DFT results

We ran PBEsol (partly with r2SCAN force constants) + T-matrix and Boltzmann transport on a Li-for-Ga substitution (Li_Ga) in zinc blende gallium arsenide (q = -2, no scattering by free electrons or holes) (remark: the same calculation in r2SCAN missed its lab check on dopants that give free carriers; the defect's scattering is probably a little low; the change in the bonds probably reaches beyond the atoms calculated; from a small supercell, whose images affect the defect strongly) and found that its defect concentration nd that lowers κL by 10% at room temperature is 8.4e+18 cm⁻³ and its defect concentration nd that lowers κL by 50% at room temperature is 1.3e+20 cm⁻³.
When an O-for-C substitution (O_C) in 4H-silicon carbide (4H, hexagonal carbon site, +2 charge state, electron-phonon scattering neglected, isotropic average) is calculated with PBEsol (partly with r2SCAN force constants) + T-matrix and Boltzmann transport (remark: the same calculation in r2SCAN missed its lab check on dopants that give free carriers; the defect's scattering is probably a little low), the defect concentration nd that lowers κL by 10% at room temperature is 8.4e+18 cm⁻³ and the defect concentration nd that lowers κL by 50% at room temperature is 1.6e+20 cm⁻³.